GaN (P63mc) with Ge on 1.39% of the N sites (6.1×10²⁰ cm⁻³), periodic array of neutral dopants, at the undoped r2SCAN lattice, no spin-orbit coupling by TASK on r2SCAN geometries (remark: not checked against measurements) => computed mean energy of the second-lowest minority-spin impurity band in the gap (above the valence band edge) 1.23 eV, computed bottom of the second-lowest minority-spin impurity band in the gap (above the valence band edge) 1.16 eV, computed top of the second-lowest minority-spin impurity band in the gap (above the valence band edge) 1.30 eV, filling of the second-lowest minority-spin impurity band in the gap 50 %, share on Ge of the second-lowest minority-spin impurity band in the gap 31 %, fraction of the second-lowest minority-spin in-gap impurity band localized on the neighbors of Ge 25 %
Ru on Pd(111) in pseudomorphic registry, 3-layer film by r2SCAN+rVV10 (remark: the program warned about an electronic state; the slab's magnetism may be an artefact) => Φ 5.06 eV, min. distance, first deposited layer to substrate palladium atoms 2.71 Å, atoms-in-molecules (AIM) charge per atom of the first layer 0.08 e, absolute value of the Hirshfeld-projected spin moment per atom, top layer 0.00 Bohr magnetons, top-layer d-band center, ε_d − E_F -1.51 eV